alpha-AlF₃ (011̄2), 6-fold coordinated site, reaction Al* + F* + iPrOH(g) → Al(OiPr)* + HF(g) at a top Al atom (originally bonded to 6 F), 1.92 nm² cell by ωB97M-V//r²SCAN+rVV10 (remark: not checked against measurements) → reaction energy of ligand uptake -0.15 eV
hexacoordinate site on the (100) face of ScF₃, reaction Sc(NMe2)* + F* + HNMe2(g) → Sc(NMe2)2* + HF(g) at a top Sc atom (originally bonded to 6 F), 1.62 nm² cell by r²SCAN+rVV10 (remark: not checked against measurements; a state may be metastable) → reaction energy of ligand uptake 1.34 eV
fluorinated (1̄11) facet of m-HfO₂ carrying 18.3 F per square nanometre, reaction Hf(OH)2* + F* + H2O(g) → Hf(OH)3* + HF(g) at a top Hf atom (originally bonded to 6 F; already out on the surface, 6.3 Å from its lattice site), in a rebuilt form of the surface, 1.31 nm² cell by ωB97M-V//r²SCAN+rVV10 (remark: not checked against measurements; includes a rearrangement of the surface; the surface has many rebuilt forms, and lower ones may exist; the surface is metastable, as it has a lower form) → reaction energy of ligand uptake -0.08 eV
HfF4(-111), reaction Hf(hfac)3* + F* + Hhfac(g) → Hf(hfac)4* + HF(g) at a top Hf atom (originally bonded to 6 F), 1.78 nm² cell by rev-vdW-DF2//r²SCAN+rVV10 (remark: not checked against measurements; a state may be metastable) → reaction energy of ligand uptake 1.02 eV
amorphous Al₂O₃ with an unpassivated surface, reaction AlCl3* + pyridine(g) → AlCl3(py)* (py = pyridine) at a top Al atom (originally bonded to 3 O), 1.11 nm² cell by ωB97M-V//r²SCAN+rVV10 (remark: not checked against measurements; a state may be metastable; one patch of a glass that a learned potential made) → reaction energy of ligand uptake -1.17 eV
SnF₄ surface with (001) orientation, reaction Sn* + F* + H2O(g) → Sn(OH)* + HF(g) at a top Sn atom (originally bonded to 6 F), 1.65 nm² cell by HSE06-D3(BJ)//r²SCAN+rVV10 (remark: not checked against measurements) → reaction energy of ligand uptake -0.09 eV
clean β-Ga₂O₃(010), reaction Ga(OiPr)* + iPrOH(g) → Ga(OiPr)2* + H* (on O) at a top Ga atom (originally bonded to 3 O), 1.37 nm² cell by RPBE//r²SCAN+rVV10 (remark: not checked against measurements; a state may be metastable; the surface is metastable, as it has a lower form) → reaction energy of ligand uptake -0.45 eV
pristine bixbyite Sc₂O₃(111) surface, reaction Sc(hfac)* + Hhfac(g) → Sc(hfac)2* + H* (on O) at a top Sc atom (originally bonded to 5 O), 1.67 nm² cell by ωB97M-V//r²SCAN+rVV10 (remark: not checked against measurements; a state may be metastable) → reaction energy of ligand uptake -2.17 eV
a-GaF₃, reaction Ga* + F* + H(Me2amd)(g) → Ga(Me2amd)* + HF(g) (Me2amd = N,N'-dimethylacetamidinate) at a top Ga atom (originally bonded to 5 F), 1.39 nm² cell by HSE06-D3(BJ)//r²SCAN+rVV10 (remark: not checked against measurements; one site of one small amorphous model) → reaction energy of ligand uptake -0.83 eV
CrF₃(011̄2), fivefold site, reaction Cr* + F* + HCl(g) → CrCl* + HF(g) at a top Cr atom (originally bonded to 5 F), 1.27 nm² cell by RPBE//r²SCAN+rVV10 (remark: not checked against measurements; a state may be metastable) → reaction energy of ligand uptake 0.10 eV